Simulation summary

Compound & Space group & System & Theory & Remark & Result \\
\hline
Mg7Ti & P-6m2 & +1.5% biaxial strain in the (0001) plane & SevenNet-l3i5 (machine-learned potential) & - & elastic strain energy 2.421 meV per atom; mean in-plane stress σ$_∥$ (positive = tensile) 1.153 GPa \\
monoclinic Ga$_2$In$_2$Se$_3$Te & Cm & +1% biaxial strain in the (100) plane & PBE+D3(BJ) & - & elastic strain energy 1.439 meV per atom; mean in-plane stress σ$_∥$ (positive = tensile) 0.803 GPa \\
monoclinic ordered Si$_{0.5}$Sn$_{0.5}$ & C2/c & +1% biaxial strain in the (001) plane, other dimensions held & GFN1-xTB (tight binding) & - & elastic strain energy 2.635 meV per atom; mean in-plane stress σ$_∥$ (positive = tensile) 1.544 GPa \\
Ge2Sb2SeTe4 & Cm & -4.5% biaxial strain in the (010) plane & MACE-MPA-0 (machine-learned potential) & - & elastic strain energy 17.16 meV per atom; mean in-plane stress σ$_∥$ (positive = tensile) -2.612 GPa \\
SnSiO4 & Cmmm & -1.2% biaxial strain in the (010) plane & PBEsol & - & elastic strain energy 7.015 meV per atom; mean in-plane stress σ$_∥$ (positive = tensile) -9.303 GPa \\
Cs2AlGaS4 & C2 & -2.4% biaxial strain in the (001) plane & r2SCAN & - & elastic strain energy 4.211 meV per atom; mean in-plane stress σ$_∥$ (positive = tensile) -0.864 GPa \\
thiospinel Ti$_2$CuS$_4$ & - & -1% biaxial strain in the (001) plane & r2SCAN & - & elastic strain energy 1.738 meV per atom; mean in-plane stress σ$_∥$ (positive = tensile) -1.487 GPa \\
orthorhombic SnCdZn$_3$Ag$_3$ & Pmm2 & +1.6% biaxial strain in the (100) plane & PBEsol & doubtful & elastic strain energy 2.200 meV per atom \\
high quartz (SiO$_2$) & - & -2% biaxial strain in the (11-20) plane & PBE & - & elastic strain energy 7.334 meV per atom; mean in-plane stress σ$_∥$ (positive = tensile) -3.992 GPa \\
tetragonal ZrO$_2$ & P4$_2$/nmc & +1% uniaxial strain along [110] & PBEsol & - & elastic strain energy 1.353 meV per atom; σ (uniaxial, tension positive) 4.205 GPa \\
Sn3GeSi & R3m & -2% biaxial strain in the (0001) plane & PBE & doubtful & elastic strain energy 8.055 meV per atom \\
Al2AsSb & P3m1 & -3% biaxial strain in the (0001) plane & WC & - & elastic strain energy 20.69 meV per atom; mean in-plane stress σ$_∥$ (positive = tensile) -4.425 GPa \\
orthorhombic W$_2$Ti & Cmmm & -0.75% biaxial strain in the (001) plane & EAM (force field) & - & elastic strain energy 2.539 meV per atom; mean in-plane stress σ$_∥$ (positive = tensile) -3.355 GPa \\
trigonal YOF & - & -1.2% biaxial strain in the (0001) plane & PET-MAD-S 1.6 (machine-learned potential) & - & elastic strain energy 2.745 meV per atom; mean in-plane stress σ$_∥$ (positive = tensile) -2.878 GPa \\
orthorhombic PbCdTi$_2$ & Pmmm & -1.5% biaxial strain in the (001) plane & PET-OMAD-S (machine-learned potential) & - & elastic strain energy 4.414 meV per atom; mean in-plane stress σ$_∥$ (positive = tensile) -2.460 GPa \\
monoclinic GeSi$_2$N$_4$ & Cc & -3% biaxial strain in the (001) plane, other dimensions held & MACE-MPA-0 (machine-learned potential) & - & elastic strain energy 33.89 meV per atom; mean in-plane stress σ$_∥$ (positive = tensile) -18.34 GPa \\
monoclinic MoWS$_2$Se$_2$ & Pm & -3% biaxial strain in the (001) plane & SevenNet-l3i5+D3(BJ) (machine-learned potential) & - & elastic strain energy 25.68 meV per atom; mean in-plane stress σ$_∥$ (positive = tensile) -7.927 GPa \\
InGaAl2P4 & R3m & +1.5% uniaxial strain along [0001], other dimensions held & GFN1-xTB (tight binding) & - & elastic strain energy 2.089 meV per atom; σ (uniaxial, tension positive) 1.940 GPa \\
monoclinic NbTaLi$_2$O$_6$ & C2/m & -1.2% uniaxial strain along [100] & PET-OMat-S (machine-learned potential) & - & elastic strain energy 0.897 meV per atom; σ (uniaxial, tension positive) -1.849 GPa \\
monoclinic CsH$_2$PO$_4$ & P2$_1$/m & +1.12% shear strain between [001] and [010] & PBEsol & - & elastic strain energy 0.049 meV per atom; τ 0.114 GPa \\
ScInN2 & R-3m & +1% biaxial strain in the (11-20) plane & PET-OMat-S (machine-learned potential) & - & elastic strain energy 2.710 meV per atom; mean in-plane stress σ$_∥$ (positive = tensile) 3.554 GPa \\
orthorhombic ordered Si$_{1.5}$Ge$_{0.5}$C & Pmm2 & +1.6% biaxial strain in the (010) plane & PET-OMat-S (machine-learned potential) & - & elastic strain energy 4.618 meV per atom; mean in-plane stress σ$_∥$ (positive = tensile) 3.758 GPa \\
monoclinic ordered Ga$_{0.5}$Al$_{0.5}$Sb & Cm & +1.6% uniaxial strain along [001] & LDA & - & elastic strain energy 1.515 meV per atom; σ (uniaxial, tension positive) 1.107 GPa \\
WTi3Si4 & Pmm2 & -1.5% uniaxial strain along [001] & PET-MAD-S 1.6 (machine-learned potential) & - & elastic strain energy 1.196 meV per atom; σ (uniaxial, tension positive) -1.265 GPa \\
orthorhombic Zn$_3$Ni$_{10}$Si$_3$ & Amm2 & +0.75% biaxial strain in the (010) plane & MACE-MPA-0 (machine-learned potential) & - & elastic strain energy 0.459 meV per atom; mean in-plane stress σ$_∥$ (positive = tensile) 0.854 GPa \\
rhombohedral ordered Mg$_{0.25}$Zn$_{0.75}$O & R3m & -1.5% biaxial strain in the (10-10) plane & PET-OMAD-S (machine-learned potential) & - & elastic strain energy 3.047 meV per atom; mean in-plane stress σ$_∥$ (positive = tensile) -2.704 GPa \\
monoclinic ordered W$_{0.875}$Mo$_{0.125}$ & C2/m & +2.4% biaxial strain in the (001) plane, other dimensions held & GFN1-xTB (tight binding) & - & elastic strain energy 33.22 meV per atom; mean in-plane stress σ$_∥$ (positive = tensile) 11.72 GPa \\
MgZnO2 & P3m1 & +1.5% biaxial strain in the (0001) plane & LDA & - & elastic strain energy 3.104 meV per atom; mean in-plane stress σ$_∥$ (positive = tensile) 2.814 GPa \\
orthorhombic GaInAsSb & Pmm2 & +2.4% biaxial strain in the (001) plane & r2SCAN & - & elastic strain energy 8.002 meV per atom; mean in-plane stress σ$_∥$ (positive = tensile) 1.833 GPa \\
SnSb$_2$Te$_4$ & - & nanosheet, -1.2% biaxial strain in its plane & PBE & - & elastic strain energy 2.581 meV per atom; avg. in-plane σ$_{2D}$ (tension > 0) -1.262 N/m \\
trigonal VZrHfN$_3$ & P3m1 & +6.75% shear strain between [11-20] and [0001] & PET-MAD-S 1.6 (machine-learned potential) & - & elastic strain energy 27.52 meV per atom; τ 12.06 GPa \\
trigonal MgGeN$_2$ & P3m1 & -1% biaxial strain in the (0001) plane & PBEsol & - & elastic strain energy 2.549 meV per atom; mean in-plane stress σ$_∥$ (positive = tensile) -3.308 GPa \\